r2SCAN predicts that one impact of a neutral 25 eV Ar atom on uncovered Al(100) substrate (normal incidence, impact parameters 1.06 Å and 1.96 Å to two topmost Al atoms, T = 0 K) (remark: not checked against measurements; one trajectory, not a mean) has a lasting energy change (of the relaxed slab and whatever left it, at rest, over the untouched slab and the free projectile) of 1.06 eV.
r2SCAN+rVV10 on r2SCAN geometries predicts that one impact of a neutral 50 eV Ar atom on bare amorphous Al2O3 (perpendicular incidence, aimed at a spot 0.1 Å from the uppermost Al, trajectory missing an Al 0.5 Å below the top by 0.10 Å and an O at the top by 1.69 Å, substrate temperature 0 K) (remark: not checked against measurements; one trajectory, not a mean; a learned potential made the glass; too near zero to tell its sign) has a lasting energy change (of the relaxed slab and whatever left it, at rest, over the untouched slab and the free projectile) of 0.09 eV.
RPBE on r2SCAN geometries gives one impact of a neutral 25 eV Ar atom on (100) surface of silicon, initially bare with p(2×2) buckled dimers, after addition of 10.2 chlorine atoms per square nanometer (impacting along the normal, with in-plane distances of 1.95 Å from Cl (1.1 Å below the surface top) and 1.75 Å from Si (4.3 Å below the surface top), at 0 K) (remark: not checked against measurements; a longer run might end differently; one trajectory, not a mean) a lasting energy change (of the relaxed slab and whatever left it, at rest, over the untouched slab and the free projectile) of 1.12 eV.
RPBE on r2SCAN geometries predicts that one impact of a neutral 50 eV Ar atom on hydroxylated monoclinic HfO2(001), with 7.6 bridging OH per nm², after adding 7.6 HF per nm² (incident along the normal, aimed at a point 0.1 Å from the highest Hf atom, on a line that passes 0.70 Å from F at the top and 1.99 Å from H at the top, slab at 0 K) (remark: not checked against measurements; a longer run might end differently; an atom too slow to escape was removed all the same; one trajectory, not a mean) has a lasting energy change (of the relaxed slab and whatever left it, at rest, over the untouched slab and the free projectile) of 1.90 eV.
r2SCAN gives one impact of a neutral 5 eV O atom on NH2/NH-terminated amorphous Si3N4 after structural rearrangement (impacting along the normal, with in-plane distances of 1.12 Å from N (4.2 Å below the surface top) and 0.41 Å from Si (5.2 Å below the surface top), at 0 K) (remark: not checked against measurements; one trajectory, not a mean; a learned potential made the glass) a lasting energy change (of the relaxed slab holding the O and whatever left it, at rest, over the untouched slab and the free projectile) of -1.46 eV.
r2SCAN gives one impact of a neutral 50 eV Ar atom on bare Si0.5Ge0.5(100), with buckled dimers (p(2×2)) (incident along the normal, on a line that passes 0.80 Å from Ge at the top and 1.81 Å from Ge 1.5 Å below the top, slab at 0 K) (remark: not checked against measurements; not converged with the k-mesh; one trajectory, not a mean) a lasting energy change (of the relaxed slab and whatever left it, at rest, over the untouched slab and the free projectile) of 12.70 eV.